First-principles data

Compound	Space group	Case	Functional	Remark	Result
bare Ru(0001)	-	reaction Ru(dmpd)2 → C14H21Ru* + H* (by C-H scission; Ru(dmpd)2 = bis(2,4-dimethylpentadienyl)ruthenium) at a full inhibitor layer of aniline (bound by aniline → C6H6N* + ½ H2; 1.9 per nm²), 1.57 nm² cell, gas at 10 Pa	transition-state theory on rev-vdW-DF2//r2SCAN+rVV10	not checked against measurements; with estimated vibrations	Arrhenius activation energy of the reaction from the adsorbed state (250 °C) 0.84 eV; log10 of the rate constant of the reaction from the adsorbed state in s⁻¹ (250 °C) 4.2; log10 of the reverse rate constant in s⁻¹ (250 °C) 4.6; log10 of the reaction probability per collision (250 °C) -7.0
oxygen vacancy, amorphous InGaZnO₄, 270 K/ps cooling	-	168-atom sample no. 5	r²SCAN	a learned potential made the glass; not checked against measurements; corrected for the glass's own relaxation; a lower path may be missing	long-range migration barrier from the deepest site (charge +2) 0.92 eV
N(CH₃)₂/C54-TiSi₂(131) adlayer (Si/Ti-terminated substrate, axes a < b < c)	-	1.11 nm² cell	RPBE//rev-vdW-DF2	not checked against measurements; a forced packing, past saturation	mean formation energy per adsorbate (6.3 per nm², against CH4(g), NH3(g) and H2(g)) 3.19 eV
the gas-phase reaction GeH3(nPr) → GeH3 + nPr	-	-	ωB97M-V//PBE0-D3(BJ)	-	bond dissociation enthalpy at 298 K 310.5 kJ/mol; Gibbs energy of reaction at 298 K and 1 bar 258 kJ/mol; Gibbs energy of reaction at 500 K and 1 bar 222 kJ/mol; Gibbs energy of reaction at 700 K and 1 bar 186 kJ/mol
gas-phase dissociation Hacac⁺ → CH3C(CH)OH + CH3CO⁺	-	parent molecule: acetylacetone (enol)	ωB97M-V//ωB97X-D3(BJ)	not checked against measurements	dissociation energy at 0 K 2.97 eV
α-cristobalite SiO₂(101) surface with 4.9 single silanol groups per nm²	-	C atom (bonded to 3 H and C; one of 5 alike) of intact adsorbed Nb(OEt)5, coverage 0.61 per nm²	r2SCAN ΔSCF on r2SCAN+rVV10 geometries	not checked against measurements	core-level C 1s binding-energy shift (relative to C bonded to 3 H and C in gaseous Nb(OEt)5) -0.54 eV; initial-state part of the C 1s shift (relative to C bonded to 3 H and C in gaseous Nb(OEt)5) 0.21 eV; final-state (screening) part of the C 1s shift (relative to C bonded to 3 H and C in gaseous Nb(OEt)5) -0.75 eV
cobalt (Co)	P6₃/mmc	suspended (0001)-oriented film, 0.79 nm in thickness,, 4 atomic layers	r2SCAN on rescaled PBEsol geometries	this method missed its lab check on elements' work functions	work function 4.97 eV
NiPdAs	P-62m	r2SCAN structure	r2SCAN + spin-orbit coupling + Boltzmann transport with a constant mean free path	the same calculation in r2SCAN missed its lab check	ordinary weak-field Hall coefficient at 295 K (negative if electron-like) (field along a) 0.825 ×10⁻¹⁰ m³/C; ordinary weak-field Hall coefficient at 295 K (negative if electron-like) (field along c) -0.373 ×10⁻¹⁰ m³/C; ordinary weak-field Hall coefficient at 295 K (negative if electron-like) (averaged over directions) 0.426 ×10⁻¹⁰ m³/C